{"formula": "MgBeO₂", "sg": "Pna2₁", "xc": "r2SCAN meta-GGA", "isochoric specific heat at 298 K [J/(g K)]": 0.956}
{"formula": "BaCo₂Si₂O₇", "sg": "C2/c", "xc": "r2SCAN+U", "isochoric specific heat at 298 K [J/(g K)]": 0.499}
{"formula": "potassium erbium double sulfate", "sg": "P2₁/c", "xc": "r2SCAN meta-GGA", "isochoric specific heat at 298 K [J/(g K)]": 0.497}
{"formula": "Ag₂F₅", "sg": "P-1", "xc": "r2SCAN meta-GGA", "isochoric specific heat at 298 K [J/(g K)]": 0.486}